* Bi3SbTe6 (R-3m), interstitial Ta, an ordered alloy: DD-RSH-CAM (remark: a lower state may be missing; a charge may not be stable; a further charge may be stable; this method missed its lab check) highest stable charge 5 e
* amorphous Ga-Zn oxide (Ga:Zn = 1:2), O atom (bonded to 1 Ga and 2 Zn; 3.81 Å from the defect) at an O vacancy holding two H (charge 0; as two H on metals; the missing O was bonded to 1 Ga and 3 Zn; nearest metals Ga at 1.8 Å, Zn at 2.1 Å, Zn at 2.2 Å, Zn at 3.1 Å and Zn at 3.2 Å): LAK on r²SCAN geometries (remark: such values missed their lab check; a learned potential made the glass; includes a lasting rearrangement of the glass) quadrupole coupling C_Q of ¹⁷O 3.89 MHz
* MFM capacitor at V = 0 (film: Pca21 Hf0.5Zr0.5O2 (001), both electrodes: VN (111) with N termination), cation-ordered monodomain film of 8 cation layers, rocksalt VN electrodes strained to the film lattice, sharp interfaces, P relative to cubic fluorite: HSE06 band edges on the r²SCAN+rVV10 line-up (remark: this method missed its lab check; an electrode reconstructed; sensitive to spin) hole barrier (interface that the polarization points toward) 2.11 eV
* Cr:HfO2 in the antipolar Pbca phase, 12.5 cation% Cr, with compensating V_O on 3.12% of O sites, fully relaxed, single Hf28Cr4O62 SQS: r²SCAN (remark: not checked against measurements) shortest edge of the pseudocubic cell 5.004 Å, middle edge of the pseudocubic cell 5.030 Å, longest edge of the pseudocubic cell 5.184 Å
* 3C-carborundum, gold-for-carbon substitution (Au_C), +1 charge state, 1 × 10²⁰ defects per cm³, excluding phonon scattering by free carriers: HSE06 (partly with r²SCAN force constants) + T-matrix and Boltzmann transport (remark: the same calculation in r2SCAN missed its lab check on dopants that give free carriers; the defect's scattering is probably a little low; rough, as its electronic state depends on the k-points; the force constants are rough) reduction of the lattice thermal conductivity at 300 K 73 %, added thermal resistivity at 300 K 5.1 m K/kW
* single layer of SnS-type SnSiSSe with Si and Se in the upper sublayer and Sn and S in the lower sublayer, in a form that is relaxed from a start with the two planes slid opposite ways, and the metals close together between the chalcogens, on the polar form's lattice: LDA (remark: not checked against measurements) energy relative to the polar form -57.03 meV per 4-atom cell
* the gas-phase protolysis RuOF3I + HI → RuOF2I2 + HF: transition-state theory with Eckart tunneling on r²SCAN-D4//ωB97X-D3(BJ) (remark: the same calculation in ωB97M-V missed its lab check on rates) log10 of the rate constant in cm³ molecule⁻¹ s⁻¹ (100 °C, high-pressure limit) -16.1, log10 of the rate constant in cm³ molecule⁻¹ s⁻¹ (200 °C, high-pressure limit) -15.6, log10 of the rate constant in cm³ molecule⁻¹ s⁻¹ (300 °C, high-pressure limit) -15.3, log10 of the rate constant in cm³ molecule⁻¹ s⁻¹ (400 °C, high-pressure limit) -15.0
* dissociation of adsorbed Hf(NH)Cl3 into adsorbed Hf(NH)Cl2 and Cl on the Hf/N-terminated HfN(100) surface: harmonic transition-state theory on optB88-vdW//rev-vdW-DF2 (remark: the same calculation in rev-vdW-DF2 missed its lab check on barriers) log10 of the forward rate constant in s⁻¹ (200 °C) 3.8, log10 of the forward rate constant in s⁻¹ (300 °C) 5.4, log10 of the forward rate constant in s⁻¹ (400 °C) 6.5, log10 of the backward rate constant in s⁻¹ (300 °C, per site at unit coverages) 10.9
* BP (F-43m) with Ge on 6.25% of the P sites (2.7×10²¹ cm⁻³), periodic array of neutral dopants, at the undoped r2SCAN lattice, no spin-orbit coupling: r²SCAN (remark: the same calculation in HSE06 missed its lab check) calculated change in the band gap on doping (between the host-like band edges) -0.160 eV
* F-on-S substitutional defect in unsupported monolayer 2H-WS2 subjected to 2% equibiaxial compression: r²SCAN+rVV10 (remark: such values missed their lab check) transition level above valence band (+1/0) 1.06 eV, transition level below conduction band (+1/0) 1.04 eV, transition level relative to the vacuum level (+1/0) -4.80 eV, transition level above valence band (0/-1) 1.92 eV, transition level below conduction band (0/-1) 0.19 eV, transition level relative to the vacuum level (0/-1) -3.94 eV
* extra Ti atom in porous OSG (SiCOH) with CH3:Si = 2:3, defect charge +1, E_F at mid-gap, mean over cells (lowest-energy site in each): r²SCAN+rVV10 on r²SCAN geometries (remark: not checked against measurements; the glass is a bond-switching model) solution energy (against bulk Ti) 1.57 eV, solution energy (against a free Ti atom) -3.31 eV
* niobium nitride Nb4N3 (I4/mmm), zinc-for-niobium substitution (Zn_Nb), lowest-energy inequivalent site: optB86b-vdW on r²SCAN geometries (remark: not checked against measurements) solution energy (against bulk Zn and bulk Nb) 2.30 eV
* zircon-type ZrSiO4, vacancy on the oxygen sublattice neighboring a fluorine-for-oxygen substitution (V_O–F_O), charge 0, spin 1/2, about Cs symmetry, nucleus: Zr with 7 O at 2.08 to 2.29 Å and 1 F at 2.09 Å, 4.37 Å from the atom with the most spin: PBEsol on HSE06 geometries (remark: hardly checked against measurements for such a metal; this charge is never the stable one; the orbital term is left out, and may be large; the isotropic part lacks core polarization) axial ⁹¹Zr hyperfine coupling b (A∥ = a + 2b) -1.26 MHz
* hydroxylated α-Al2O3(1-102), with 4.1 terminal OH and 4.1 bridging OH per nm², recoil ejection of Al(OH) from the surface, center-of-mass impulse on Al(OH) along the outward normal, with its Al atom 2.26 Å below the highest atom and 5 Al-O bonds to the substrate, cell area 1.22 nm², T = 0 K: r²SCAN (remark: not checked against measurements) frozen-atom removal energy (to take neutral Al(OH) far away with every atom frozen) 12.46 eV
* SiH3SiHSiH3 adsorbed on the Si-terminated TaSi2(10-12) surface precovered with 11.8 Si atoms/nm², 1.53 nm² surface supercell: rev-vdW-DF2 shortest bond from adsorbate Si to surface Si 2.35 Å, longest Si-H bond length within the adsorbate 1.50 Å, longest Si-Si bond length within the adsorbate 2.36 Å
* anatase TiO2 with 1 Pb for Ti and 2 interstitial H in 16 formula units, lowest arrangement found, stress-free: HSE06 on r²SCAN+rVV10 geometries (remark: the same calculation in r2SCAN+rVV10 missed its lab check; the rutile cell can't hold a distortion that may lower it; these methods wrongly put other TiO2 phases below rutile) energy relative to the rutile phase -113.1 meV per formula unit
* bare CoSi2(111), ending in a Si-Co-Si trilayer, ordered monolayer of the carboxylic acid C7H6O2 (R-COOH → RCOO* + ½ H2, R = phenyl): rev-vdW-DF2 (remark: not checked against measurements; a small difference, which magnifies errors) reaction energy per added molecule (on going from 3.28 to 4.10 per nm², negative if favourable) -2.9 eV
* zirconium(III) nitride (ZrN) (Fm-3m), uniaxial strain ε_zz, z ⊥ (110), ε_xx = ε_yy = ε_xy = 0: r²SCAN (remark: past the first instability in r2SCAN) in-plane normal stress (along [001], at the highest stress, positive in tension) 28.1 GPa, in-plane normal stress (perpendicular to [001] in the plane, at the highest stress, positive in tension) 16.3 GPa, shortest Zr-N distance (among the unstrained crystal's neighbours, at the highest stress) 2.29 Å, longest Zr-N distance (among the unstrained crystal's neighbours, at the highest stress) 2.62 Å
* amorphous Ga-Zn-O with Ga:Zn = 2:1, O atom (bonded to 2 Ga and 1 Zn; 3.02 Å from the defect) at an O vacancy (charge 0; the missing O was bonded to 2 Ga and 1 Zn; nearest metals Zn at 1.3 Å, Ga at 1.6 Å, Ga at 2.8 Å, Ga at 3.2 Å and Ga at 3.5 Å): r²SCAN (remark: such values missed their lab check; a learned potential made the glass; includes a lasting rearrangement of the glass) quadrupole coupling C_Q of ¹⁷O 3.99 MHz, field-gradient asymmetry η 0.42
* IrAl(110)/SiO2(0001) coincidence interface (α-quartz, O-terminated), S on Al site, areal solute density 1/1.27 nm⁻², commensurate 10:6 surface cells, θ = 0°, ε(SiO2) = 1.4%, -0.6%: r²SCAN (remark: this method missed its lab check; an idealized interface, with no sites tried inside the SiO2; the partner has distorted; the host has moments that may be an artifact; the conductor would break within itself first; the fracture surfaces are metastable; the bare oxygen-rich face may have a lower form) Rice-Wang change in the work of separation per solute atom (negative if embrittling) (solute on the IrAl fracture surface) -3.05 eV, change in the work of separation per area (solute on the IrAl fracture surface) -0.39 J/m²
* N2H4* → NH2NH* + H* on Ru(0001) with 2.0 trimethylenemethane units per nm² preadsorbed, 1.02 nm² cell, tmm: trimethylenemethane: optB88-vdW//rev-vdW-DF2 (remark: the same calculation in rev-vdW-DF2 missed its lab check on clean surfaces' barriers; any barrier to entering the layer is left out) energy of the transition state relative to the gas-phase reactant -0.53 eV
* rutile germanium(IV) oxide (P42/mnm), rhodium-for-germanium substitution (Rh_Ge), overall spin moment 2 μB when the defect charge is +1, 1 μB when it is 0: r²SCAN mass-weighted displacement ΔQ between the charge states (+1/0) 0.80 amu^½ Å, largest displacement of an atom between the charge states (+1/0) 0.03 Å
* regular C-C bond with an added Cl atom near the SiO2/polar-face 4H-SiC interface (model 4), 1.1 Å inside 4H-SiC from interface 1, SiO2/4H-SiC on the (0001) Si face: HSE06 (remark: one site in one model; a metastable level; the passivant doesn't stay bonded at the defect; the defect moves or rebonds away from this site; this method missed its lab check) transition level above valence band of 4H-SiC (+1/0) 1.38 eV
* AlAs (F-43m) at 6.25% Se occupancy of the As site (1.4×10²¹ Se atoms per cm³), periodic arrangement of neutral dopant atoms, cell size and shape as in the undoped r2SCAN bulk: r²SCAN (remark: not checked against measurements) mean linear lattice strain if the cell were freed -0.072 %, linear lattice strain per dopant density -0.53 Å³, calculated change in the band gap from the dopants' lattice strain alone -0.003 eV